Simulation summary

Within HSE, a Bi atom occupying a Sb lattice site (7-fold site) in RbSb (space group #19) (1 in 16) is found to have a unit-cell parameter a of 7.269 Å, a unit cell dimension b of 7.478 Å, a lattice parameter c of 12.96 Å, an avg. dopant–NN distance (2 neighbors) of 2.946 Å and a ΔV/V (per-atom volumes) of 0.497 %.
NbCoGe (space group F-43m) was studied in SevenNet-0 (machine-learned potential), where its v$_L$ (polycrystal) equals 5.023 km/s, its speed of sound (shear waves, polycrystal) equals 1.987 km/s and its Debye temperature from elastic constants equals 265.9 K.
Within GGA-PBEsol, Sn substituting for Al (site 1 of 2) in AgAl4 (space group I4/m) (1 in 32) is found to have a unit-cell parameter a of 6.407 Å, a lattice parameter c of 4.052 Å, an avg. dopant–NN distance (12 neighbors) of 2.956 Å and a ΔV/V (per-atom volumes) of 1.551 %.
Within LDA, a neutral Sn interstitial in TiSnSe$_2$Te$_2$ (space group #10) (24-atom cell) is found to have a DOS near E$_F$ (about ±0.4 eV) of 0.436 states/eV per atom.
Within optB88-vdW, Nb substituting for Si in fluorite-type CoSi2 (space group Fm-3m) (1 in 16) is found to have a ΔE$_{sub}$ of 0.02 eV.
A Bi atom occupying a Te lattice site (site 1 of 3) in Ag$_2$SnTe$_3$ (space group #43) (1 in 12) was studied in LDA (remark: doubtful: it includes the strain energy of another functional's geometry), where its ΔE$_{sub}$ equals 0.47 eV.
Within GGA-PBEsol, the NaPdTl$_2$F$_6$ (100) surface (space group #139) (11.9 Å film) is found to have a vacuum work function of 5.32 eV.
Within GGA-PBEsol, the IrRhZn$_4$Si$_2$ (11$\bar{2}$0) surface (space group #187) (8.1 Å film) is found to have a DOS near E$_F$ (about ±0.2 eV) of 0.307 states/eV per atom.
Within GGA-PBEsol, Ba2Pb2HfZr3O12 (space group P-4m2) (remark: doubtful) is found to have a harmonic average of the effective mass of holes over crystal directions of 1.560 m_0.
Within PBEsol+DMFT, a B atom occupying a N lattice site in Ti$_3$InN (space group #65) (1 in 6) is found to have a long-time d-shell moment in the paramagnet (maximum over sites) of 0.177 μB and a largest instantaneous d-shell magnetic moment of 1.606 μB.
Within mBEEF, an As atom occupying an O lattice site (6-fold site) in Ba$_3$SrNb$_2$O$_9$ (space group #164) (1 in 18) is found to have a calculated HOMO-LUMO gap of 0.000 eV.
Within mBEEF, CdAlSbSe (space group #160) is found to have a harmonic average of the effective mass of holes over crystal directions of 0.229 m_0.
An atomically thin sheet of CdI2-type SiS$_2$ (3 layers) was studied in HSE06+D3, where its effective mass of electrons equals 0.26 m_0.
Within HSE, a (11$\bar{2}$0)-oriented film of Ca$_2$LaAg$_2$Ge$_2$ (about 11 Å thick (on the ordered crystal's own axes), with Li for the outermost Ag) is found to have a DOS near E$_F$ (about ±0.2 eV) of 0.351 states/eV per atom.
the Pd$_5$Se$_2$ (001) surface (space group #15) (10.9 Å film) was studied in GGA-PBEsol, where its calculated energy band gap equals 0.00 eV.
EuMoO4 (space group C2/c) was studied in r²SCAN, where its highest spin moment of any atom equals 6.349 μB.
Within TASK, Li substituting for Ge in Ti5Ge3 (space group P63/mcm) (16.7% Li) is found to have a DOS near E$_F$ (about ±0.4 eV) of 0.714 states/eV per atom.
A Co atom occupying a Ni lattice site in CuNiIrS$_4$ (space group #74) (1 in 4) was studied in vdW-DF, where its ΔE$_{sub}$ equals -0.20 eV.
the InAl$_3$BAs$_5$ (11$\bar{2}$0) surface (space group #160) (7.9 Å film) was studied in LDA, where its EA equals 4.38 eV.
Within GGA-PBEsol, Cr$_{12}$Co$_3$Ru (space group #202) is found to have a net spin moment of 0.26 μB per atom.
A N atom occupying an O lattice site (next to 1 Fe) in Sr$_4$FeSbO$_8$ (space group #65) (1 in 16) was studied in GGA-PBEsol (remark: not the ground state), where its total magnetization of the cell equals 9 μB and its highest spin moment of any atom equals 3.798 μB.
Within r2SCAN+D4, a Bi atom occupying a Se lattice site in a sheet of ordered GaSe$_{0.5}$S$_{0.5}$ (1 in 8) (remark: doubtful) is found to have a VBM depth below vacuum of 5.80 eV.
Within r2SCAN+rVV10, the ordered HfSb$_{0.25}$As$_{0.5}$P$_{0.25}$ (11$\bar{2}$0) surface (space group #187) (7.5 Å film) is found to have a DOS near E$_F$ (about ±0.2 eV) of 0.529 states/eV per atom.
Within TM, MgPd2Ga (space group P63/mmc) is found to have a DOS near E$_F$ (about ±0.4 eV) of 0.405 states/eV per atom.
NbMoS$_2$Se$_2$ (space group #12) was studied in r²SCAN (remark: doubtful: it includes the strain energy of another functional's geometry), where its ΔH$_f$ equals -0.98 eV/atom.
Within r²SCAN, the EuCoO$_3$ (001) surface (space group #62) (10.5 Å film) is found to have a DOS near E$_F$ (about ±0.2 eV) of 0.643 states/eV per atom, an electron spin polarization in an energy window around E$_F$ of 59.46 % and a highest spin moment of any atom of 6.220 μB.
Within GGA-PBEsol, a Mn atom occupying a Ga lattice site in zinc-blende GaN (1 in 16) is found to have a ΔE$_{sub}$ of 1.99 eV.
Within r2SCAN+SOC, the Ta$_5$Mo$_2$ (100) surface (space group #139) (6.4 Å film) is found to have a vacuum work function of 3.89 eV.
the Ir$_4$RhAl$_5$ (110) surface (space group #123) (4.2 Å film) was studied in GGA-PBEsol, where its calculated energy band gap equals 0.00 eV.
BaCuGa$_3$ (space group #107) was studied in GGA-PBEsol (remark: without LO-TO splitting), where its highest Γ-point phonon frequency equals 176 cm^-1.
A neutral Li interstitial in ordered Na$_{0.5}$Li$_{0.5}$YF$_4$ (space group #63) (24-atom cell, from the pure elements) was studied in HSE (remark: doubtful: two programs disagree under PBEsol), where its ΔE$_f$ equals 1.46 eV.
ZrMoSe4 (space group Cm) was studied in HSE06+D3(BJ) (remark: doubtful: it includes the strain energy of another functional's geometry), where its ΔH$_f$ equals -0.99 eV/atom.